First-principles data

α-quartz silicon(IV) oxide, F_{O}–H_{i} complex, charge 0, C1 symmetry, local vibrational mode: the 4th highest of 4, a bend or wag of H across its bond to Si, in a phonon gap | r2SCAN meta-GGA (remark: its lab check passed, but had no case like this) | ²⁸Si→³⁰Si isotope shift of the harmonic frequency for one Si atom 1.44 Å from the defect's H: -2.6 cm⁻¹
polar orthorhombic (Pca21) Hf0.5Zr0.5O2 with Ti on 6.25% of the cation sites, σ = 0, Hf15Zr15Ti2O64 SQS (one configuration), homogeneous P reversal through Pbcm, O anions traversing the metal planes | DFT (PBEsol) (remark: not checked against measurements) | polarization reversal barrier: 137.8 meV per formula unit | ΔE between final and initial polarization states, E_final − E_initial, with dopants kept on their original sites: 0.2 meV per formula unit | ferroelectric polarization Ps along c, half of the total reversal 2P_s: 67.9 μC/cm2
gas-phase ion-pair formation e⁻ + GaEt2Cl → GaEtCl⁻ + C2H5⁺ + e⁻ | CCSD(T)//ωB97X-D3(BJ) (remark: not checked against measurements) | 0 K thermochemical threshold energy: 9.20 eV
trivalent silicon defect bonded to three oxygen atoms near the SiO2/Si(001) interface in model 2, 2.6 Å into the amorphous SiO2 from interface 1, total charge 0, reaction: Si• + H2 → Si-H + H | RPBE (remark: one path at one site in one model; the reactants have a lower arrangement; the same calculation in HSE06 missed its lab check) | initial-state energy relative to the isolated neutral dangling bond and gas-phase H2: 0.62 eV
uncovered (0001) face of ruthenium, surface Ru atom (bonded to 9 Ru, and to C of the adsorbate; level with the adsorbate-free surface's top heavy atom; one of 4 alike) beside reacted Cr(CO)6 (split into C4CrO4 (on Ru) and 2 × CO (on Ru)), areal coverage of 0.99 per square nanometer | RPBE ΔSCF on r²SCAN+rVV10 geometries (remark: its lab check passed, but had no case like this; other products may be lower) | BE(Ru 3d5/2) relative to the Fermi edge with single-line experimental calibration: 279.62 eV | Ru 3d5/2 relative binding energy (substrate line set to zero): -0.38 eV
gaseous SnO(OH)2, name: dihydroxooxotin | CCSD(T)//ωB97X-D3(BJ) (remark: not checked against measurements) | vertical ionization energy: 10.27 eV | IP_ad: 9.83 eV | E(neutral) − E(anion) with both at the neutral equilibrium geometry: 0.97 eV | EA_ad: 2.09 eV | anion VDE: 3.31 eV
oxygen interstitial (O_i) in a-In-Ga-Zn-O with In:Ga:Zn = 3:1:1, site relaxing to a peroxide at q = 0, with O–Zn = 1.97 Å and O–Ga = 2.04 Å on one O, O–In = 2.09 and 2.19 Å on the other | HISS (remark: a learned potential made the glass; not checked against measurements, and a related check on crystals missed; one site in one model) | trap depth Ec − Et (2-/0): 0.73 eV | trap level Et − Ev (2-/0): 2.34 eV
a single Ti adatom on 4H-SiC(0001), with one H on each top Si atom, including any reaction with the surface | DFT (PBEsol) (remark: the same calculation in r2SCAN+rVV10 missed its lab check; it reacts with the surface, and a lower structure may well be missing) | adatom binding energy Eb, free-atom reference (positive = bound): 2.46 eV